Calculated properties

## Ga2Al4O9 (P-3c1), (0001) surface
G₀W₀@r²SCAN, with the vacuum from r²SCAN results
depth of the G0W0 conduction band minimum below the vacuum level at the most stable surface: 0.59 eV
G₀W₀ ionization energy (IE) of the lowest-energy facet: 8.42 eV